olivine-type LiInSiO$_4$ by DFT-r2SCAN -> electron density of states mass 0.42 m_e, effective density of conduction states at 300 K 6.8e+18 per cm³, distance to the next conduction band 1.46 eV, hole mass 3.8 m_e, hole density of states mass 8.8 m_e, effective density of valence states at 300 K 6.5e+20 per cm³
β-niobium monohydride by DFT-r2SCAN -> mean Bader charge (Nb) 0.73 e, mean Bader charge (H) -0.73 e